r2SCAN run on reduced-density amorphous InGaZnO₄ (ρ = 4.75 g cm⁻³), In atom (neighbours O at 2.09, 2.10, 2.12 and 2.40 Å; nearest metal Ga at 3.17 Å; 2.31 Å from the defect) with the most spin in its sphere at an O vacancy (charge +1; the missing O was bonded to 3 In; nearest metals In at 2.2 Å, In at 2.3 Å, In at 3.0 Å, Zn at 3.2 Å and In at 3.7 Å) (remark: not checked against measurements; a learned potential made the glass; this method's Ga and In couplings were 30 to 70% too small in two measured radicals; the isotropic part lacks core polarization; this form is never the stable one in HSE06) finished: Fermi contact term for ¹¹⁵In = 1983 MHz, weakest principal hyperfine coupling to the indium-115 nucleus = 1945 MHz, second-strongest principal hyperfine coupling to the indium-115 nucleus = 1950 MHz, ¹¹⁵In hyperfine interaction along the principal axis of strongest coupling = 2053 MHz